formula, system, theory, remark, "log10 uptake-rate ratio, Ru(0001) over SiOCH, at 150 °C (lower bound)", upper limit of log10 of the uptake rate on Ru(0001) over that on SiOCH at 150 °C
"bare Ru(0001) versus methylated amorphous SiO2 (a model of SiOCH), with 2.8 Si-CH3 and 1.4 OH per nm²", "initial uptake of bis(ethylcyclopentadienyl)ruthenium after the inhibitor butanal (100 Pa; a full layer wherever it stays), precursor at 10 Pa", transition-state theory on optB88-vdW//r2SCAN+rVV10 (no better than guessing on published processes), "r2SCAN+rVV10 missed its lab check on sticking probabilities; first steps on ideal surfaces, not a film's selectivity; one patch of a glass that a learned potential made; the limits are for a further step that takes 1 s or no time; the slab may have a lower form; this approach missed its lab check on selectivity; uptake on Ru(0001) is rough; uptake on SiOCH may be too high", 3.4, 7.1